First-principles data

Task: estimate the r2SCAN meta-GGA result for InS6Ti3 (No. 148).
Answer: λ_dip (reflectance) 400 nm and reflectivity at the bottom of the spectral dip 21 %

Task: estimate the r2SCAN meta-GGA result for CaYRh2In4 (Amm2).
Answer: λ_dip (reflectance) 520 nm and reflectivity at the bottom of the spectral dip 46 %

Task: estimate the r2SCAN meta-GGA result for Ba2GePt6Zn (No. 12).
Answer: λ_dip (reflectance) 700 nm and reflectivity at the bottom of the spectral dip 48 %

Task: estimate the r2SCAN meta-GGA result for TiNiZnAl (F-43m).
Answer: λ_dip (reflectance) 560 nm and reflectivity at the bottom of the spectral dip 42 %